Computed values

L12-ordered PtFe3, (111) facet, film thickness 8.6 Å | PBE | mean distance to the nearest neighbour: 2.612 Å | distance between the film's outermost nuclei: 6.459 Å | shortest distance between two atoms: 2.584 Å
orthorhombic Ga2MnTi (space group Pmmm), (110) facet, film thickness 4.4 Å | PBEsol | mean distance to the nearest neighbour: 2.636 Å | distance between the film's outermost nuclei: 2.434 Å | shortest distance between two atoms: 2.624 Å
AgCuI2 (space group P3m1), (11-20) surface, 6.5 Å film | PBEsol | mean distance to the nearest neighbour: 2.582 Å | distance between the film's outermost nuclei: 4.869 Å | shortest distance between two atoms: 2.522 Å
Sn4Pb3GeSe8, sheet | PBE | mean distance to the nearest neighbour: 2.734 Å | height between the outermost atoms: 2.833 Å | lattice constant a: 8.799 Å | lattice constant b: 17.16 Å | mean distance from Ge to its 3 nearest neighbours: 2.669 Å | mean distance from Pb to its 3 nearest neighbours: 2.927 Å
FeW3 (space group Fm-3m), (110) surface, 8.7 Å film | PBEsol | mean distance to the nearest neighbour: 2.591 Å | distance between the film's outermost nuclei: 6.480 Å | shortest distance between two atoms: 2.540 Å
HfMoC (space group P3m1), (11-20) surface, 4.7 Å film | PBE | mean distance to the nearest neighbour: 2.086 Å | distance between the film's outermost nuclei: 3.140 Å | shortest distance between two atoms: 1.996 Å
AlCaSi, (11-20)-cut slab, about 10 Å thick, orientation given in the ordered crystal's axes, with magnesium in place of the outermost calcium | PBE | mean distance to the nearest neighbour: 2.665 Å | height between the outermost atoms: 8.787 Å | distance from a replaced site to the nearest atom of the rest of the film: 2.822 Å
trigonal ordered Ta0.5Nb0.5C (space group P-3m1), (10-10) facet, film thickness 8.1 Å | PBEsol | mean distance to the nearest neighbour: 2.182 Å | distance between the film's outermost nuclei: 6.623 Å | shortest distance between two atoms: 2.135 Å
orthorhombic NiSi2P3 (space group Imm2), (100) facet, film thickness 10.5 Å | PBEsol | mean distance to the nearest neighbour: 2.217 Å | distance between the film's outermost nuclei: 10.23 Å | shortest distance between two atoms: 2.151 Å
orthorhombic AuNa2KO2 (space group Pnnm), (001) facet, film thickness 5.9 Å | PBE | mean distance to the nearest neighbour: 2.233 Å | distance between the film's outermost nuclei: 4.077 Å | shortest distance between two atoms: 2.041 Å
monoclinic AuSe (gold monoselenide) (space group C2/m), (010) facet, film thickness 5.6 Å | LDA | mean distance to the nearest neighbour: 2.454 Å | distance between the film's outermost nuclei: 4.110 Å | shortest distance between two atoms: 2.401 Å
orthorhombic InGa2P2As (space group Imm2), (010) facet, film thickness 6.0 Å | PBEsol | mean distance to the nearest neighbour: 2.401 Å | distance between the film's outermost nuclei: 4.621 Å | shortest distance between two atoms: 2.350 Å